First-principles data

At the LAK on r²SCAN geometries level, crystalline InGaZnO4 (R3m) at a substitutional Ti doping level of 1.4×10²¹/cm³ (Ga-site fraction 11.1%) (host crystal with unmixed Ga and Zn layers at its undoped r2SCAN lattice constants, regularly spaced neutral dopants, without spin-orbit effects) (remark: not checked against measurements) shows a mean energy of the lowest Ti d level in the conduction band (above the valence band edge) of 3.50 eV, a bottom of the lowest Ti d level in the conduction band (above the valence band edge) of 3.47 eV, a top of the lowest Ti d level in the conduction band (above the valence band edge) of 3.53 eV, a filling of the lowest Ti d level in the conduction band of 0.0 % and a share on Ti of the lowest Ti d level in the conduction band of 73 %.
At the TASK on r²SCAN geometries level, In2O3 (Ia-3) with Ti on 6.25% of the In sites (1.9×10²¹ cm⁻³) (periodic array of neutral dopants, site beside 6 O, at the undoped r2SCAN lattice, site symmetry 2, no spin-orbit coupling) (remark: not checked against measurements; another form is close in energy, and other methods may prefer it; dopant states pin the Fermi level, so the carrier count is an estimate) shows a mean energy of the lowest Ti d level in the conduction band (above the valence band edge) of 4.23 eV, a bottom of the lowest Ti d level in the conduction band (above the valence band edge) of 4.10 eV, a top of the lowest Ti d level in the conduction band (above the valence band edge) of 4.30 eV, a filling of the lowest Ti d level in the conduction band of 8 % and a share on Ti of the lowest Ti d level in the conduction band of 69 %.